crystal & symmetry & system & theory & remark & result \\
\hline
HfZrO$_{4}$ (HZO) & Pc & nitrogen–nitrogen complex (N$_{O}$–N$_{O}$), polar orthorhombic phase, Hf and Zr in alternate (001) planes, charge +3, spin 1/2, on the O site with 2 Hf and 1 Zr at a mean 2.11 Å and the O site with 2 Hf and 2 Zr at a mean 2.19 Å, about C1 symmetry, nucleus: N with 1 N at 1.17 Å, 2 Hf at 2.26 to 2.70 Å and 1 Zr at 2.42 Å, part of the defect and with the most spin & PBEsol on HSE06 geometries & - & isotropic part of the nitrogen-14 hyperfine tensor 3.33 MHz; axial part b of the ¹⁴N hyperfine interaction (A∥ = a$_{iso}$ + 2b) 21.4 MHz; C$_{Q}$(¹⁴N) 3.22 MHz; Voronoi spin population of the atom 0.407 electrons \\
atomic Br adsorbed on Si-terminated TaSi2(10-12) precovered with 7.9 Br per nm² & - & 1.53 nm² cell & rev-vdW-DF2 & the surface itself rearranges; the layer rearranges into a higher form than its reference, and a lower one may exist; an adsorbed state may be short-lived; the layer has a lower arrangement that the search missed; may include a further rebuilding of the surface & minimum bond length from adsorbed-species bromine to surface silicon 2.32 Å; minimum bond length from adsorbed-species bromine to surface tantalum 2.85 Å \\
amorphous 2:3:1 indium-gallium-zinc oxide & - & O atom (of those within 4 Å) whose 1s level changes most at an O vacancy (charge 0) & r2SCAN ΔSCF & not checked against measurements; a learned potential made the glass; some sites may ionize in a larger cell; some sites include a lasting rearrangement of the glass & ΔE$_{B}$(O 1s) relative to the O average in the defect-free film (mean of 32 sites) -0.15 eV; O 1s core-level shift (CLS) from the mean O 1s BE of the defect-free film, minimum across 32 sites -1.06 eV; shift in O 1s core-electron binding energy (ΔCEBE) from the O average of the film without defects, maximum of 32 sites 1.25 eV; 1σ width of the O 1s core-level shift (CLS) distribution for 32 sites 0.54 eV; site-averaged oxygen 1s core-electron binding energy shift (ΔCEBE) for the 6 sites bonded to 2 indium and 1 gallium atoms, relative to the oxygen mean in the defect-free film -0.54 eV; mean O 1s binding energy of the 3 sites bound to 2 In, 1 Ga and 1 Zn minus that of all O atoms in the defect-free film 0.07 eV \\
single W adatom on Al(111) with Si in a quarter of its top layer & - & - & r2SCAN+rVV10 & the added element's arrangement is assumed & minimum adatom–Si distance at the TS of the lowest-barrier hop 2.32 Å; saddle-point height over the outermost atom of the clean surface, lowest-energy hopping path 1.71 Å; Hirshfeld spin moment (absolute value) of the diffusing adatom at the top of the lowest hopping barrier 0.68 μB \\